compound  case  functional  remark  result
AlN (P63mc) with Se on 6.25% of the N sites (3.0×10²¹ cm⁻³)  periodic array of neutral dopants, at the undoped r2SCAN lattice, no spin-orbit coupling  r2SCAN  not checked against measurements; the structure may be peculiar to so small a cell  calculated mean energy of the majority-spin Se p level in the gap above the valence band edge 0.03 eV; calculated E_min − E_VBM of the majority-spin Se p in-gap band -0.78 eV; calculated top of the majority-spin-channel Se p defect band in the gap, referenced to the VBM 0.51 eV; degree of filling of the majority-spin selenium p level in the forbidden gap 100 %; percentage of the majority-spin Se p in-gap level residing on the Se atom 33 %
thermal ALD process for NiAl with Ni(CH₂CHCH₂)₂ as the first precursor and Al(C₂H₅)₃ as the second reactant on Al-terminated NiAl(100)  doses: 10 Pa for 2 s then 100 Pa for 10 s, with 5 s purges  a mean-field microkinetic model on optB88-vdW//rev-vdW-DF2 (worse than guessing on published processes)  this model missed its lab check; growth from the precursor alone may be false; the model has no sink for the precursor's carbon, so any that stays limits growth; no growth of NiAl, with solid C favoured; that may be false, as this functional puts deposition too far uphill; the co-reactant alone keeps depositing its own metal  net areal density of Al atoms added per cycle at 100 °C 0.00 atoms/nm²; net areal density of Ni atoms added per cycle at 100 °C 0.00 atoms/nm²; net areal density of Al atoms added per cycle at 200 °C 0.00 atoms/nm²; net areal density of Ni atoms added per cycle at 200 °C 0.00 atoms/nm²; net areal density of Al atoms added per cycle at 400 °C 0.00 atoms/nm²; net areal density of Ni atoms added per cycle at 400 °C 0.00 atoms/nm²